Calculated properties

* clean (111) surface of Cu$_2$O, C atom (in C2H5Zn; bonded to 2 H, C and Zn) of reacted ZnEt2 (split into C2H5Zn (on Cu and O) and C2H5O (with O from the slab, with no bond to the surface)), coverage 0.81 per nm²: r2SCAN ΔSCF on r2SCAN+rVV10 geometries (remark: its lab check passed, but had no case like this; another termination may be more stable; the surface is metastable, as it has a lower form; includes a rearrangement of the slab; other products may be lower) C 1s binding energy (referenced to the vacuum level of the adsorbate-free surface, calibrated to one measured line) 289.25 eV
* c-In$_2$O$_3$, $\mathrm{F_{i}}$–$\mathrm{H_{i}}$ pair, net spin 1 μB at charge +1 and 0 μB at charge 0: DD-r2SCAN (remark: the host also self-traps holes; from an extrapolated curve; such barriers missed their lab check, and real ones can be far lower) classical thermal barrier for hole capture from the 1D configuration-coordinate model, starting charge state 0 0.00 eV, Marcus barrier for valence-band hole capture by the 0 charge state 0.01 eV